Calculated properties

Formula & System & Method & Remark & log10 of the site-normalized net reaction rate in s⁻¹ at 150 °C, with competing channels neglected & log10 of the site-normalized net reaction rate in s⁻¹ at 250 °C, with competing channels neglected & log10 of the site-normalized net reaction rate in s⁻¹ at 350 °C, with competing channels neglected \\
\hline
clean Ru(0001) surface & reaction Ru(tmm)(CO)3 → C7H5O3Ru* + H* (by C-H scission; Ru(tmm)(CO)3 = tricarbonyl(trimethylenemethane)ruthenium) at a full inhibitor layer of butanal (bound by butanal → C4H7O* + ½ H2; 3.8 per nm²), less one molecule per cell,, 1.57 nm² cell, gas at 10 Pa & transition-state theory on r2SCAN+rVV10 & not checked against measurements; an unconfirmed saddle; assumes that the H is carried off; the inhibitors move aside, over an unknown barrier; with estimated vibrations & 2.6 & 1.9 & 1.4 \\